{"compound": "zinc-blende GeSi", "space_group": "F-43m, cubic", "system": "In-on-Si substitution, ordered model, q = -1, n_def = 1×10²⁰ cm⁻³, without phonon-carrier scattering", "method": "r2SCAN + T-matrix and Boltzmann transport", "remark": "this method missed its lab check on dopants that give free carriers; the real, disordered material conducts heat much less well", "lattice thermal conductivity at 300 K with a boundary scattering length of 20 nm [W/m·K]": 8.00, "lattice thermal conductivity at 300 K with a boundary scattering length of 100 nm [W/m·K]": 16.3, "lattice thermal conductivity at 300 K with a boundary scattering length of 1000 nm [W/m·K]": 27.9}
{"compound": "ZnInGaO4", "space_group": "R3m", "system": "Sn on Zn's site, ordered model, charge +2, no free-carrier scattering, averaged over directions", "method": "r2SCAN + T-matrix and Boltzmann transport", "remark": "this method missed its lab check on dopants that give free carriers; the defect's scattering is probably a little low; the real, disordered material conducts heat much less well", "lattice thermal conductivity at 300 K for a defect concentration of 1 × 10¹⁷ cm⁻³ [W/m·K]": 24.8, "phonon thermal conductivity at 300 K and a defect density of 1 × 10¹⁸ cm⁻³ [W/m·K]": 24.7, "phonon contribution to the thermal conductivity at 300 K with 1 × 10¹⁹ defects per cm³ [W/m·K]": 24.3, "κ_ph (T = 300 K, N_def = 1 × 10²⁰ cm⁻³) [W/m·K]": 21.6, "lattice thermal conductivity at 300 K for a defect concentration of 1 × 10²¹ cm⁻³ [W/m·K]": 13.8}
{"compound": "α-Ga2O3", "space_group": "R-3c, rhombohedral", "system": "Ta-on-Ga substitution, charge state +2, free-carrier scattering neglected, directionally averaged", "method": "r2SCAN + T-matrix and Boltzmann transport", "remark": "this method missed its lab check on dopants that give free carriers; the defect's scattering is probably a little low", "lattice thermal conductivity at 300 K for a defect concentration of 1 × 10¹⁷ cm⁻³ [W/m·K]": 16.3, "phonon thermal conductivity at 300 K and a defect density of 1 × 10¹⁸ cm⁻³ [W/m·K]": 16.3, "phonon contribution to the thermal conductivity at 300 K with 1 × 10¹⁹ defects per cm³ [W/m·K]": 15.8, "κ_ph (T = 300 K, N_def = 1 × 10²⁰ cm⁻³) [W/m·K]": 13.1, "lattice thermal conductivity at 300 K for a defect concentration of 1 × 10²¹ cm⁻³ [W/m·K]": 7.49}
{"compound": "w-AlN", "system": "As-on-Al substitution, defects of charge +2 at 1×10²⁰ cm⁻³, no scattering by free electrons or holes, mean over crystal directions", "method": "PBEsol (partly with r2SCAN force constants) + T-matrix and Boltzmann transport", "remark": "the same calculation in r2SCAN missed its lab check on dopants that give free carriers", "lattice thermal conductivity κ_L at 300 K in the mass-only approximation for defect scattering [W/m·K]": 168}